{"formula": "InGaZnO4", "sg": "P2/m, #10", "case": "Os dopant on a Ga site (OsGa), Ga and Zn ordered in rows, charge +2, spin 1/2, about Cs symmetry, nucleus: O with 1 Ga at 1.93 Å, 2 Zn at 2.05 Å and 1 Os at 2.06 Å, 2.06 Å from the atom with the most spin", "xc": "DD-PBE0 on HSE06 geometries", "isotropic ¹⁷O hyperfine coupling a [MHz]": 2.29, "axial ¹⁷O hyperfine coupling b (A∥ = a + 2b) [MHz]": -3.60, "quadrupole coupling eQVzz/h of ¹⁷O [MHz]": -2.24, "net spin on the atom (in its Voronoi cell) [electrons]": 0.021}
{"formula": "theta-Al2O3", "case": "aluminum–oxygen divacancy (VAl–VO), charge +2, spin 3/2, on the Al site with 4 O at a mean 1.77 Å and the O site with 3 Al at a mean 1.83 Å, about Cs symmetry, nucleus: O with 3 Al at 1.79 to 1.94 Å, 4.77 Å from the atom with the most spin, mean of 2 alike", "xc": "PBEsol on HSE06 geometries", "remark": "the ground state is unsure", "isotropic ¹⁷O hyperfine coupling a [MHz]": -6.65, "axial ¹⁷O hyperfine coupling b (A∥ = a + 2b) [MHz]": -19.6, "quadrupole coupling eQVzz/h of ¹⁷O [MHz]": -4.20, "net spin on the atom (in its Voronoi cell) [electrons]": 0.375}
{"formula": "alpha-quartz SiO2", "sg": "P3221", "case": "C on Si's site next to P on Si's site, charge 0, spin 1/2, about C1 symmetry, nucleus: O with 1 C at 1.35 Å and 1 Si at 1.61 Å, 1.35 Å from the atom with the most spin", "xc": "r²SCAN on HSE06 geometries", "remark": "this charge is never the stable one; in a test radical the isotropic part was over 25% off the all-electron value", "isotropic ¹⁷O hyperfine coupling a [MHz]": -60.1, "axial ¹⁷O hyperfine coupling b (A∥ = a + 2b) [MHz]": -14.8}
{"formula": "baddeleyite (ZrO2)", "case": "H–H complex (H_{i}–H_{i}), charge -1, spin 1/2, about C1 symmetry, nucleus: O with 4 Zr at 2.15 to 2.28 Å, 2.16 Å from the atom with the most spin", "xc": "r²SCAN on HSE06 geometries", "remark": "this charge is never the stable one; in a test radical the isotropic part was over 25% off the all-electron value", "isotropic ¹⁷O hyperfine coupling a [MHz]": -3.12, "axial ¹⁷O hyperfine coupling b (A∥ = a + 2b) [MHz]": -5.87}
{"formula": "monoclinic HfO2", "sg": "P21/c, #14", "case": "Mo interstitial (Mo_{i}), charge +2, spin 1, about Ci symmetry, nucleus: O with 4 Hf at 2.18 to 2.44 Å and 1 Mo at 2.37 Å, 2.37 Å from the atom with the most spin, mean of 2 alike", "xc": "HSE06", "remark": "the ground state is unsure", "isotropic ¹⁷O hyperfine coupling a [MHz]": 0.92, "axial ¹⁷O hyperfine coupling b (A∥ = a + 2b) [MHz]": 1.02, "quadrupole coupling eQVzz/h of ¹⁷O [MHz]": -3.30, "field-gradient asymmetry η": 0.49, "net spin on the atom (in its Voronoi cell) [electrons]": 0.014, "net p spin on the atom (in its PAW sphere) [electrons]": -0.004}
{"formula": "rutile GeO2", "case": "Al dopant on a Ge site (AlGe), charge 0, spin 1/2, about Cs symmetry, nucleus: O with 3 Ge at 1.86 to 1.92 Å, 2.65 Å from the atom with the most spin, mean of 2 alike", "xc": "PBEsol on HSE06 geometries", "isotropic ¹⁷O hyperfine coupling a [MHz]": -1.06, "axial ¹⁷O hyperfine coupling b (A∥ = a + 2b) [MHz]": -4.68, "quadrupole coupling eQVzz/h of ¹⁷O [MHz]": 7.27, "net spin on the atom (in its Voronoi cell) [electrons]": 0.026}
{"formula": "zircon-type HfSiO4", "case": "N–vacancy complex (NO–VO), charge 0, spin 1/2, about Cs symmetry, nucleus: O with 1 Si at 1.64 Å and 2 Hf at 2.11 to 2.24 Å, 1.64 Å from the atom with the most spin, mean of 2 alike", "xc": "PBEsol on HSE06 geometries", "remark": "this charge is never the stable one", "isotropic ¹⁷O hyperfine coupling a [MHz]": -21.9, "axial ¹⁷O hyperfine coupling b (A∥ = a + 2b) [MHz]": -6.54, "quadrupole coupling eQVzz/h of ¹⁷O [MHz]": -2.63, "net spin on the atom (in its Voronoi cell) [electrons]": 0.043}
{"formula": "HfZrO4", "sg": "Pc, #7", "case": "Al–vacancy complex (AlHf–VO), polar orthorhombic phase, Hf and Zr in alternate (001) planes, charge 0, spin 1/2, on the O site with 2 Hf and 2 Zr at a mean 2.19 Å, about C1 symmetry, nucleus: O with 2 Hf at 2.14 to 2.21 Å and 2 Zr at 2.14 to 2.26 Å, 2.21 Å from the atom with the most spin", "xc": "r²SCAN on HSE06 geometries", "remark": "in a test radical the isotropic part was over 25% off the all-electron value", "isotropic ¹⁷O hyperfine coupling a [MHz]": -14.8, "axial ¹⁷O hyperfine coupling b (A∥ = a + 2b) [MHz]": -3.84}
{"formula": "monoclinic Ga2O3", "case": "Fe dopant on a Ga site (FeGa), charge +1, spin 2, on the Ga site with 6 O at a mean 2.00 Å, about C1 symmetry, nucleus: O with 3 Ga at 1.86 to 2.04 Å and 1 Fe at 2.16 Å, 2.16 Å from the atom with the most spin", "xc": "r²SCAN on HSE06 geometries", "remark": "the ground state is unsure; in a test radical the isotropic part was over 25% off the all-electron value", "isotropic ¹⁷O hyperfine coupling a [MHz]": -13.9, "axial ¹⁷O hyperfine coupling b (A∥ = a + 2b) [MHz]": -4.21}
{"formula": "B1 MgO", "case": "P dopant on an O site (PO), charge 0, spin 1/2, about D3d symmetry, nucleus: O with 6 Mg at 2.09 to 2.18 Å, 3.01 Å from the atom with the most spin, mean of 6 alike", "xc": "DD-PBE0 on HSE06 geometries", "isotropic ¹⁷O hyperfine coupling a [MHz]": -18.4, "axial ¹⁷O hyperfine coupling b (A∥ = a + 2b) [MHz]": -6.43, "quadrupole coupling eQVzz/h of ¹⁷O [MHz]": -0.54, "net spin on the atom (in its Voronoi cell) [electrons]": 0.039}
{"formula": "anatase TiO2", "sg": "I41/amd", "case": "Cu on Ti's site, charge +1, spin 2, about Cs symmetry, nucleus: O with 3 Ti at 1.90 to 2.04 Å, 3.87 Å from the atom with the most spin, mean of 2 alike", "xc": "DD-PBE0 on HSE06 geometries", "remark": "a lower, rearranged state exists", "isotropic ¹⁷O hyperfine coupling a [MHz]": -2.75, "axial ¹⁷O hyperfine coupling b (A∥ = a + 2b) [MHz]": -2.31, "quadrupole coupling eQVzz/h of ¹⁷O [MHz]": 1.36, "net spin on the atom (in its Voronoi cell) [electrons]": 0.060}
{"formula": "rutile SnO2", "sg": "P42/mnm", "case": "Al on Sn's site, charge +1, spin 1, about C1 symmetry, nucleus: O with 1 Al at 2.09 Å and 2 Sn at 2.21 to 2.23 Å, with the most spin, mean of 2 alike", "xc": "DD-PBE0 on HSE06 geometries", "isotropic ¹⁷O hyperfine coupling a [MHz]": -26.6, "axial ¹⁷O hyperfine coupling b (A∥ = a + 2b) [MHz]": -65.1, "quadrupole coupling eQVzz/h of ¹⁷O [MHz]": -13.3, "net spin on the atom (in its Voronoi cell) [electrons]": 0.902}
{"formula": "4H-SiC", "case": "O–O complex (O_{i}–O_{i}), 4H polytype, charge +1, spin 1/2, about Cs symmetry, nucleus: O with 1 C at 1.42 Å and 1 Si at 1.58 Å, part of the defect, 2.27 Å from the atom with the most spin", "xc": "HSE06", "remark": "this charge is never the stable one", "isotropic ¹⁷O hyperfine coupling a [MHz]": -55.5, "axial ¹⁷O hyperfine coupling b (A∥ = a + 2b) [MHz]": -5.03, "quadrupole coupling eQVzz/h of ¹⁷O [MHz]": -8.49, "field-gradient asymmetry η": 0.51, "net spin on the atom (in its Voronoi cell) [electrons]": 0.037, "net s spin on the atom (in its PAW sphere) [electrons]": 0.006}
{"formula": "C", "sg": "Fd-3m", "case": "O on C's site, charge +1, spin 1/2, about C3v symmetry, nucleus: O with 3 C at 1.53 Å, part of the defect, 2.11 Å from the atom with the most spin", "xc": "DD-PBE0 on HSE06 geometries", "isotropic ¹⁷O hyperfine coupling a [MHz]": -201, "axial ¹⁷O hyperfine coupling b (A∥ = a + 2b) [MHz]": -10.8, "quadrupole coupling eQVzz/h of ¹⁷O [MHz]": 12.9, "net spin on the atom (in its Voronoi cell) [electrons]": 0.085}
{"formula": "diamond cubic Si", "sg": "Fd-3m, #227", "case": "S–O complex (S_{Si}–O_{i}), charge +1, spin 1/2, about C1 symmetry, nucleus: O with 2 Si at 1.60 to 1.64 Å, part of the defect, 3.88 Å from the atom with the most spin", "xc": "HSE06", "isotropic ¹⁷O hyperfine coupling a [MHz]": -0.46, "axial ¹⁷O hyperfine coupling b (A∥ = a + 2b) [MHz]": -0.48, "quadrupole coupling eQVzz/h of ¹⁷O [MHz]": -5.17, "field-gradient asymmetry η": 0.32, "net spin on the atom (in its Voronoi cell) [electrons]": 0.004, "net p spin on the atom (in its PAW sphere) [electrons]": 0.002}
{"formula": "wurtzite ZnO", "sg": "P63mc, #186", "case": "O self-interstitial (O_{i}), charge +1, spin 1/2, about C1 symmetry, nucleus: O with 4 Zn at 1.92 to 1.99 Å, 2.82 Å from the atom with the most spin, mean of 2 alike", "xc": "HSE06", "isotropic ¹⁷O hyperfine coupling a [MHz]": -6.34, "axial ¹⁷O hyperfine coupling b (A∥ = a + 2b) [MHz]": -4.20, "quadrupole coupling eQVzz/h of ¹⁷O [MHz]": -0.89, "field-gradient asymmetry η": 0.35, "net spin on the atom (in its Voronoi cell) [electrons]": 0.023, "net s spin on the atom (in its PAW sphere) [electrons]": 0.001}
{"formula": "tetragonal SrTiO3", "case": "vacancy–H complex (V_{Sr}–H_{i}), charge 0, spin 1/2, about C1 symmetry, nucleus: O with 2 Ti at 1.88 to 1.98 Å and 3 Sr at 2.61 to 2.78 Å, 2.77 Å from the atom with the most spin", "xc": "DD-PBE0 on HSE06 geometries", "remark": "this charge is never the stable one; some of the distortion may be the host's own", "isotropic ¹⁷O hyperfine coupling a [MHz]": -5.16, "axial ¹⁷O hyperfine coupling b (A∥ = a + 2b) [MHz]": -6.64, "net spin on the atom (in its Voronoi cell) [electrons]": 0.038}